DFT results

hydroxylated α-Al2O3 (0001) with a bridging OH density of 15.3 nm⁻², reaction O-Al(iBu)2* + H2O → O-Al(iBu)(OH)* + isobutane (co-reactant's ligand exchange; following O-H* + Al(iBu)3 → O-Al(iBu)2* + isobutane; the grafted Al is bonded to one O and one OH of the surface), cell area 1.37 nm² by rev-vdW-DF2//r2SCAN+rVV10 (remark: r2SCAN+rVV10 missed its lab check on barriers) -> activation barrier (from the adsorbed state) 0.81 eV, transition-state energy (relative to the separated reactants) 0.13 eV, reverse barrier (from the adsorbed products) 2.21 eV
4H-SiC, Mg–H complex (Mg_Si–H_i), at the k site of the Si sublattice, magnetization 2 μB (charge state +1) and 1 μB (charge state 0), metastable geometry in charge state +1 by HISS -> mass-weighted displacement ΔQ between the charge states (+1/0) 0.96 amu^½ Å, largest displacement of an atom between the charge states (+1/0) 0.12 Å
amorphous Ga-Zn-O with Ga:Zn = 1:5, O atom (bonded to 4 Zn; 3.03 Å from the defect) at an O vacancy holding one H (charge -1; as H on metal; the missing O was bonded to 4 Zn; nearest metals Zn at 1.9 Å, Zn at 2.0 Å, Zn at 2.1 Å, Zn at 2.2 Å and Zn at 3.4 Å) by HSE06 on r2SCAN geometries (remark: such values missed their lab check; a learned potential made the glass; it may ionize in a larger cell; metals trap two of the electrons, and in HSE06 such forms are almost never as stable as charge +1) -> quadrupole coupling C_Q of ¹⁷O 1.18 MHz
loss of one O atom from adsorbed HCOOH to the Ru(10-15) surface, leaving CHOH* and O*, at an oxygen precoverage of 8.9 atoms per nm², supercell area of 1.35 nm² by optB88-vdW//rev-vdW-DF2 (remark: not checked against measurements; the layer rearranges into a higher form than its reference, and a lower one may exist; the search may have missed a lower arrangement of the layer) -> reaction energy (each species adsorbed separately) 0.84 eV
fluorinated monoclinic HfO2(-111), with 18.3 F per nm², surface Hf atom (bonded to 3 O and 4 F, and to P of the adsorbate; 2.1 Å below the adsorbate-free surface's top heavy atom) beside intact adsorbed PH3, coverage 0.76 per nm² by r2SCAN ΔSCF on r2SCAN+rVV10 geometries (remark: its lab check passed, but had no case like this; the surface is metastable, as it has a lower form; a bond of the surface opens; less sure for a transition metal in a compound) -> core-level Hf 4f7/2 binding-energy shift (relative to the substrate's own line) 0.90 eV, initial-state part of the Hf 4f7/2 shift (relative to the substrate's own line) 0.76 eV, final-state (screening) part of the Hf 4f7/2 shift (relative to the substrate's own line) 0.14 eV
amorphous In-Ga-O with In:Ga = 1:1, O atom (bonded to 3 In and 1 Ga; 3.80 Å from the defect) at two interstitial H from a split H2 (charge 0; as one H on metal and a hydroxyl; the metals nearest to either H are In at 1.8 Å, Ga at 2.3 Å, In at 2.7 Å, In at 2.7 Å and In at 2.8 Å) by LAK on r2SCAN geometries (remark: such values missed their lab check; a learned potential made the glass; the sign means little, as η is near 1) -> quadrupole coupling C_Q of ¹⁷O -2.45 MHz
substitutional Pt on the Si site with added H near the Si3N4/Si(001) interface, 3.9 Å deep in Si, measured from interface 1 by TASK (remark: one site in one model; shallow levels aren't counted) -> stable charge with the Fermi level at the VBM of Si 1 e, stable charge with the Fermi level at the CBM of Si -1 e
HCOOH(ads) on (CH3)3CN-precovered Mo(110) with a (CH3)3CN areal density of 2.9 × 10^14 cm⁻², supercell area of 1.75 nm² by rev-vdW-DF2 (remark: this method missed its lab check on clean surfaces; the clean surface's cell may differ in width) -> change in adsorption energy from the clean surface (positive if weaker) 0.41 eV